crystal & symmetry & case & experiment & theory & remark & result \\
\hline
zincblende BiGa & - & - & - & DFT-PBEsol & - & density of states within about 0.4 eV of the Fermi level 0.128 states/eV per atom \\
HfO$_8$Ti$_3$ & Immm & vanadium on the Ti site (site 1 of 2), 1 out of 9 & - & DFT-PBE & - & net spin moment of the cell 1 μB \\
Hg$_2$SeTe & P3m1 & - & - & DFT-PBE & - & lattice constant a 4.571 Å; lattice constant c 7.488 Å; density 7.447 g/cm³; mean distance to the nearest neighbour 2.761 Å; shortest distance between two atoms 2.716 Å \\
GaIn$_3$Se$_4$ & P3m1 & neutral F at an interstitial site, simulation box of 32 atoms & - & PBE+D3(BJ) & - & largest shift of a host atom 0.097 Å \\
Cd$_3$MgS$_2$Te$_2$ & R3m & (11$\bar{2}$0)-oriented surface, 8.7-Å-thick slab & - & DFT-PBEsol & - & mean distance to the nearest neighbour 2.566 Å; distance between the film's outermost nuclei 7.532 Å; shortest distance between two atoms 2.378 Å \\
In2AlAsSb2 & P3m1 & neutral H interstitial, under +2% of biaxial strain in the (0001) plane (on the ordered crystal's own axes), 24-atom cell, from the pure elements & - & WC & doubtful: it includes the strain energy of another functional's geometry & formation energy 1.01 eV \\
CoFeNi & I4mm & - & - & DFT-PBEsol & - & longitudinal speed of sound in a polycrystal 5.936 km/s; transverse speed of sound in a polycrystal 2.983 km/s; elastic Debye temperature 452.6 K \\
ZrSiC2 & R3m & N substituting for C (next to 1 Si), under +3.6% of biaxial strain in the (0001) plane (on the ordered crystal's own axes), 1 in 14 & - & SevenNet-l3i5 (machine-learned potential) & - & substitution energy -3.36 eV \\
CoMnNi$_3$Pt$_3$ & P$\bar{4}$m2 & neutral antisite Pt on the Ni sublattice (next to 2 Co, 2 Mn, 2 Ni and 6 Pt), 32-atom supercell, referenced to the pure elements & - & DFT (LDA) & - & formation energy 0.09 eV \\
Ta2O5 & Cmmm & (110) surface, 11.0 Å film & bulk Ta2O5 (phase not stated): band gap = 3.9 eV & HSE06@PBE & - & calculated band gap 4.24 eV \\
InBTeF4 & F-43m & (110) surface, 10.9 Å film & - & DFT-PBE & doubtful: the cells may differ in a second way, such as a distortion that only some of them made, so their differences needn't come from the stated change & ionization energy 7.62 eV \\
Ge$_2$O$_8$SiSn & Cmmm & neutral O vacancy defect (next to 1 Ge, 1 Si and 1 Sn), simulation box of 24 atoms & - & HSE06@PBE & - & calculated widest gap near the Fermi level 2.764 eV; calculated gap between filled and empty levels 2.764 eV \\